DFT results

formula  case  theory  remark  free-surface segregation energy from an interstitial site in bulk Rh (negative if bound) (solute left where the cleavage finds it) [eV]
sigma-5 (310)[001] symmetric tilt grain boundary in fcc Rh with N impurity  one impurity atom per 0.91 nm²  r2SCAN  not checked against measurements  -2.40